First-principles data

At the r²SCAN+rVV10 level, (Ba, Ta)-codoped t-ZrO₂ (P42/nmc) with dopants on 6.25% and 12.5% of cation sites, respectively (stress-free, one quasi-random Zr26Ta4Ba2O64 cell) (remark: the tetragonal cell is distorted, and is tetragonal only on average) shows a mean Born effective charge of Ta of 6.39 e, a mean Born effective charge of Zr of 5.44 e, a mean Born effective charge of Ba of 2.84 e and a mean Born effective charge of O of -2.70 e.